r2SCAN run on monoclinic Y2PtZn [P21/m, #11] finished: stiffness coefficient c44 = 40.6 GPa, stiffness coefficient c55 = 16.8 GPa, stiffness coefficient c66 = 36.0 GPa, stiffness coefficient c15 = 7.9 GPa, stiffness coefficient c25 = 0.5 GPa, stiffness coefficient c35 = -2.1 GPa